Calculated properties

formula & method & remark & Φm,eff [eV] \\
\hline
crystalline CuV on amorphous Al2O3 with 7 O/nm² between them & DFT-r2SCAN & a learned potential made the glass; this method failed its lab check & 4.356 \\